Calculated properties

When Ce₅Nb₂O₁₂ (space group C2/m, #12) is calculated with r2SCAN+U, the mh* (∥ b) is 39 m_0.
We ran r2SCAN+rVV10 on Ba₂AgAs (space group R-3m, #166) and found that its effective hole mass parallel to the ab plane is 2.2 m_0 and its hole mass parallel to the c-axis is 3.3 m_0.
We ran r2SCAN+rVV10 on N₂H₃I₃ (space group P2₁/m, #11) and found that its mh* (∥ b) is 0.42 m_0, its hole effective mass at 10° from [10−1] is 0.85 m_0 and its hole effective mass at 17° from [101] is 1.1 m_0.
When MnInF3 (space group P-1) is calculated with r2SCAN+U+rVV10, the hole effective mass mh* at 14° from [010] is 0.42 m_0, the mh* (20° from a*) is 3.4 m_0 and the mh at 8° to the (001) plane normal is 18 m_0.
We ran r2SCAN+rVV10 on RbPbVS₄ (space group P2₁/m, #11) and found that its mh* (∥ b) is 0.99 m_0, its mh* (21° from a*) is 1.8 m_0 and its hole effective mass at 10° from [10−1] is 3.8 m_0.
We ran r2SCAN on Na5GeP3 (space group P21/c) and found that its mh* (∥ b) is 1.7 m_0, its mh at 6° to the (001) plane normal is 1.8 m_0 and its mh* (6° from a) is 5.0 m_0.
When TlPdF6 (space group P-1) is calculated with r2SCAN, the mh at 23° to the (001) plane normal is 11 m_0, the hole effective mass at 10° from [1−10] is 13 m_0 and the hole effective mass at 10° from [111] is 39 m_0.
When KFeCr₂O₈ (space group P-3, #147) is calculated with r2SCAN+U, the effective hole mass parallel to the ab plane is 4.2 m_0 and the hole mass parallel to the c-axis is 9.6 m_0.
We ran r2SCAN+U on AlUTiO₆ (space group P-31c, #163) and found that its effective hole mass parallel to the ab plane is 16 m_0.
When NaFeMo2O8 (space group C2/c) is calculated with r2SCAN+U, the mh* (6° from a) is 9.2 m_0 and the mh* (∥ b) is 10 m_0.
When BiUSe₄ (space group C2/m, #12) is calculated with r2SCAN+rVV10, the hole effective mass at 2 degrees from the crystallographic c direction is 1.3 m_0, the mh* (2° from a*) is 6.0 m_0 and the mh* (∥ b) is 6.1 m_0.
When BiMgO₃ (space group R-3, #148) is calculated with r2SCAN, the effective hole mass parallel to the ab plane is 2.7 m_0 and the hole mass parallel to the c-axis is 1.5 m_0.
We ran r2SCAN on Ca₂MgP₂ (space group Cmc2₁, #36) and found that its hole mass parallel to the c-axis is 0.96 m_0, its hole effective mass along [100] is 0.96 m_0 and its mh* (∥ b) is 1.1 m_0.
We ran r2SCAN on Na8CmSi6O18 (space group R-3m) and found that its effective hole mass parallel to the ab plane is 4.9 m_0 and its hole mass parallel to the c-axis is 25 m_0.
When AgBiOS (space group Pcca, #54) is calculated with r2SCAN, the hole mass parallel to the c-axis is 0.34 m_0, the mh* (∥ b) is 1.5 m_0 and the hole effective mass along [100] is 1.9 m_0.
When Tl₃Tb₂DyTe₆ (space group C2/m, #12) is calculated with r2SCAN+rVV10, the hole effective mass perpendicular to the ab plane is 0.16 m_0, the hole effective mass along [100] is 0.27 m_0 and the mh* (∥ b) is 0.27 m_0.
When Ba3Al10TiO20 (space group C2/m) is calculated with r2SCAN, the hole effective mass at 24° from [101] is 2.8 m_0, the mh* (∥ b) is 6.0 m_0 and the hole effective mass at 25 degrees from the crystallographic c direction is 8.0 m_0.
When C₆H₁₀N₄ (space group P2₁/c, #14) is calculated with r2SCAN+rVV10, the hole effective mass at 13° from [10−1] is 3.0 m_0, the hole effective mass at 8° from [101] is 5.3 m_0 and the mh* (∥ b) is 14 m_0.
When AlH5 (space group P2/m) is calculated with r2SCAN+rVV10, the mh* (∥ b) is 0.29 m_0, the hole effective mass along [100] is 2.8 m_0 and the hole mass parallel to the c-axis is 12 m_0.
When ZnAl₄O₇ (space group C2/c, #15) is calculated with r2SCAN, the mh at 27° to the (001) plane normal is 7.5 m_0, the mh* (∥ b) is 11 m_0 and the hole effective mass at 8° from [10−1] is 29 m_0.
We ran r2SCAN+rVV10 on K3InPa2Te6 (space group C2/m) and found that its mh at 2° to the (001) plane normal is 1.1 m_0, its mh* (∥ b) is 2.7 m_0 and its mh* (2° from a) is 4.3 m_0.
We ran r2SCAN+rVV10 on YAlSe₃ (space group Pm, #6) and found that its mh* (∥ b) is 0.37 m_0, its hole effective mass at 9° from [101] is 3.2 m_0 and its hole effective mass at 8° from [10−1] is 7.8 m_0.
When AgGa2AsSe2 (space group I-4m2) is calculated with r2SCAN+rVV10, the effective hole mass parallel to the ab plane is 0.60 m_0 and the hole mass parallel to the c-axis is 0.72 m_0.
We ran r2SCAN+rVV10 on RbSmS₄ (space group P4/nbm, #125) and found that its effective hole mass parallel to the ab plane is 0.33 m_0.